Calculated properties

We ran revTPSS on ordered CdS0.6Se0.4 (I-4m2) (remark: doubtful: it includes the strain energy of another functional's geometry) and found that its formation energy is -0.55 eV per atom.
We ran r2SCAN+rVV10 on beta-gallium(II) sulfide (-2.25% biaxial strain in the (0001) plane) and found that its calculated smallest direct gap is 2.708 eV. When unstrained GaS (P63/mmc) is measured, the smallest direct gap is 2.83 eV (single crystal, 298 K, peak position, possibly excitonic, reflection peak).
We ran rVV10 on antimony sulfide (R-3m) (-1% biaxial strain in the (0001) plane) and found that its energy relative to the unstrained cell is 1.627 meV/atom and its mean in-plane stress, positive in tension is -1.046 GPa.
We ran AM05 on ordered PbZr0.5Ti0.5O3 (Pmm2) (at 15 GPa) and found that its calculated smallest direct gap is 2.265 eV.